Computed values

HSE06 on r2SCAN geometries gives an O atom (neighbours Ga at 1.87 Å (which has 4 O), Zn at 1.97 Å (3 O), Zn at 2.02 Å (4 O), Zn at 2.10 Å (5 O); 2.85 Å from the defect) at an O vacancy (charge +1; the missing O was bonded to 1 In and 3 Zn; nearest metals Zn at 1.7 Å, Zn at 1.9 Å, In at 2.1 Å, Zn at 2.5 Å and Ga at 3.6 Å) in amorphous In-Ga-Zn oxide (In:Ga:Zn = 1:1:4) (remark: not checked against measurements; a learned potential made the glass; it may ionize in a larger cell; this form is never the stable one in HSE06) an isotropic ¹⁷O hyperfine coupling of -44.7 MHz, a principal ¹⁷O hyperfine value (smallest in size) of -36.8 MHz, a principal ¹⁷O hyperfine value (middle in size) of -37.0 MHz and a principal ¹⁷O hyperfine value (largest in size) of -60.4 MHz.
transition-state theory on rev-vdW-DF2//r2SCAN+rVV10 predicts that the reaction Hf(NMe2)4 → Hf(NMe2)3* + NMe2* (Hf(NMe2)4 = tetrakis(dimethylamido)hafnium) at a full inhibitor layer of butanethiol (bound by BuSH → C4H9S* + ½ H2; 5.9 per nm²), less one molecule per cell, on bare Mo(110) surface (supercell area 1.54 nm², p_gas = 10 Pa) (remark: not checked against measurements; a surface atom is drawn up, over an unknown barrier; from a constrained structure, not a true saddle; the final products' energy is unknown; with estimated vibrations) has a log10 of the net rate per site in s⁻¹, ignoring competing reactions (150 °C) of -76.6, a log10 of the net rate per site in s⁻¹, ignoring competing reactions (250 °C) of -63.2 and a log10 of the net rate per site in s⁻¹, ignoring competing reactions (350 °C) of -54.0.
HSE06 predicts that a Zr dopant on an Al site in monoclinic ordered Sc0.125Al0.875N (Cm) (ordered compound, not a random alloy, Wyckoff site 2a, 4 × N at d_avg = 1.91 Å) (remark: this method missed its lab check on levels) has a zero phonon line (hole capture at charge 0) of 4.29 eV, a relaxation energy (hole capture at charge 0) of 0.83 eV, a mean phonon energy (hole capture at charge 0) of 73 meV, a lower bound on the Huang Rhys factor (hole capture at charge 0) of 11.3, a classical barrier to nonradiative capture (hole capture at charge 0) of 3.62 eV and an emission peak if radiative (hole capture at charge 0) of 3.46 eV.
ωB97M-V//PBE0-D3(BJ) predicts that the gas-phase reaction SeHMe → SeMe + H has a bond dissociation enthalpy at 298 K of 309.3 kJ/mol, a Gibbs energy of reaction at 298 K and 1 bar of 279 kJ/mol, a Gibbs energy of reaction at 500 K and 1 bar of 258 kJ/mol and a Gibbs energy of reaction at 700 K and 1 bar of 236 kJ/mol.
HSE06-D3(BJ)//r2SCAN+rVV10 predicts that the reaction GeCl2(g) + H* → GeHCl2* (insertion in a surface bond) at a surface Ge atom next to Si on H/Si(001)-(2×1) surface (simulation cell of area 2.36 nm²) (remark: not checked against measurements) has an activation barrier (from the adsorbed state) of 1.21 eV, a transition-state energy (relative to the separated reactants) of 0.44 eV, a reverse barrier of 1.72 eV and an overall barrier (largest rise from any state to a later one) of 1.21 eV.
r2SCAN+rVV10 predicts that single In atom on free-standing monolayer 1H-MoSe2 with a V_MoSe3 vacancy complex (one Mo and three neighbouring Se, cut from the upper face) (at the transition state for crossing the sheet) has a deformation energy of the sheet of 1.77 eV.
ωB97M-V//ωB97X-D3(BJ) predicts that the fragmentation of gas-phase MoBr(CO)3⁺ to CO⁺ and neutral MoBr(CO)2 (remark: not checked against measurements; a ground state's spin is unsure) has a dissociation energy at 0 K of 7.78 eV.
r2SCAN+rVV10 predicts that the etch step *Hf + *NH2 + HF(g) → *Hf-F + NH3(g) (HF turning NH2 into NH3) on aminated (001) monoclinic HfO2 covered by 3.8 bridging NH2 and 3.8 bridging OH per square nanometre (cell area 1.06 nm²) (remark: not checked against measurements; a better way to the gas may need less; no saddle was found; the barrier from the intact adsorbed state is unknown; the surface is metastable, as it has a lower form) has an overall barrier (largest rise from any state to a later one, desorption included) of 1.24 eV.